Computed values

When amorphous Hf52Si48 oxynitride with 47% N is calculated with r2SCAN with HSE06's shift (remark: a learned potential made the glass), the calculated Tauc gap is 3.777 eV and the refractive index n at λ = 633 nm is 2.110. When amorphous SiAlSrOx (Si:Al:Sr = 39:33:28) is calculated with r2SCAN with HSE06's shift (remark: a learned potential made the glass), the calculated Tauc gap is 5.998 eV and the refractive index n at λ = 633 nm is 1.595. When amorphous ZrHfTaOx (Zr:Hf:Ta = 51:26:23) is calculated with r2SCAN with HSE06's shift (remark: a learned potential made the glass), the calculated Tauc gap is 4.866 eV and the refractive index n at λ = 633 nm is 2.172. When amorphous TiScTaOx (Ti:Sc:Ta = 44:31:25) is calculated with r2SCAN with HSE06's shift (remark: a learned potential made the glass), the calculated Tauc gap is 4.206 eV and the refractive index n at λ = 633 nm is 2.242. When amorphous Ge–As–Te (9 at.% Ge, 18 at.% As and 73 at.% Te) is calculated with r2SCAN with HSE06's shift (remark: a learned potential made the glass; this method failed a lab check: Tauc gap, between like materials), the calculated Tauc gap is 0.671 eV. We ran r2SCAN with HSE06's shift on amorphous titanium zirconium oxide (Zr/(Ti+Zr) = 0.35) (remark: a learned potential made the glass) and found that its calculated Tauc gap is 4.131 eV and its refractive index n at λ = 633 nm is 2.351. We ran r2SCAN with HSE06's shift on amorphous SiYTiAlOx (Si:Y:Ti:Al = 52:19:15:14) (remark: a learned potential made the glass) and found that its calculated Tauc gap is 4.502 eV and its refractive index n at λ = 633 nm is 1.722. When amorphous B62Si38 oxide is calculated with r2SCAN with HSE06's shift (remark: a learned potential made the glass), the calculated Tauc gap is 8.036 eV and the refractive index n at λ = 633 nm is 1.480.